Computed values

bare GaN(10-10), C atom (in CH3; bonded to 3 H, and to Ga of the surface) of reacted InMe3 (split into CH3In (on Ga and N), CH3 (on N) and CH3 (on Ga)), coverage 1.01 per nm² by HSE06 ΔSCF on r²SCAN+rVV10 geometries (remark: its lab check passed, but had no case like this; other products may be lower) → carbon 1s ionisation energy referred to the adsorbate-free surface's vacuum level after calibration against a single measured line 288.20 eV
non-crystalline In-Zn oxide of metal composition In:Zn = 1:3, Zn atom (bonded to 4 O; 3.41 Å from the defect) at an O vacancy (charge 0; the missing O was bonded to 2 In and 2 Zn; nearest metals In at 1.4 Å, Zn at 2.1 Å, In at 2.7 Å, Zn at 3.2 Å and Zn at 3.3 Å) by LAK on r²SCAN geometries (remark: such values missed their lab check; a learned potential made the glass; includes a lasting rearrangement of the glass) → ⁶⁷Zn quadrupole coupling C_Q (eQV_zz/h) -10.0 MHz
Si0.5Ge0.5(100)-(2×1) slab with one Cl adsorbed on each atom of the surface dimers, reaction SiH2Cl2 → SiH2Cl* + Cl* (opening one of the surface's Si-Ge bonds), 1.22 nm² surface unit cell, gas-phase pressure of 10 Pa by transition-state theory on HSE06-D3(BJ)//r²SCAN+rVV10 (remark: r2SCAN+rVV10 missed its lab check on sticking probabilities; a lower path may exist; one random arrangement of the alloy; the product can fall back, so it assumes a further step that takes 1 s; with estimated vibrations) → log10 of the site-normalised net rate (s⁻¹) at 150 °C, parallel reactions not considered -27.0, log10 of the site-normalised net rate (s⁻¹) at 250 °C, parallel reactions not considered -24.3, log10 of the site-normalised net rate (s⁻¹) at 350 °C, parallel reactions not considered -22.5, log10 of the site-normalised net rate (s⁻¹) at 450 °C, parallel reactions not considered -21.2
gas-phase reaction InMe2(NEt2) → InMe2(NHEt) + C2H4 by ωB97M(2)//PBE0-D3(BJ) (remark: not checked against measurements) → enthalpy of activation at 298 K (one step) 261.9 kJ/mol
Ag_4/θ-TaN(0001)-Ta (clean surface, Ta-terminated), adsorption only, no surface reaction by PBEsol (remark: the same calculation in r2SCAN+rVV10 missed its lab check) → energy of the heaped or upright form less the flat-lying form 1.17 eV
Cl on the Si site at the (011) twin boundary in C54 TiSi2, substituted atom: Si, distance to boundary plane: 1.1 Å, area per solute: 1.13 nm², axis convention: a < b < c by r²SCAN (remark: not checked against measurements) → impurity segregation energy with respect to a substitutional lattice site in bulk TiSi2 (negative if bound) 0.34 eV
gas-phase dissociative ionization e⁻ + TiCpMe2 → TiCpMe⁺ + CH3 + 2 e⁻ by CCSD(T)//ωB97X-D3(BJ) (remark: not checked against measurements) → thermodynamic threshold energy at 0 K 8.86 eV
diamond cubic Si (space group Fd-3m), Au on Si's site next to interstitial H, charge 0, spin 1, about Cs symmetry, nucleus: Au with 1 H at 1.71 Å and 4 Si at 2.36 to 2.55 Å, part of the defect and with the most spin by DD-PBE0 on HSE06 geometries (remark: transition-metal guests' couplings missed their lab check; the ground state is unsure; the orbital term is left out, and may be large) → isotropic hyperfine parameter a for ¹⁹⁷Au -23.0 MHz, ¹⁹⁷Au hyperfine anisotropy parameter (A_∥ − a_iso)/2 -8.18 MHz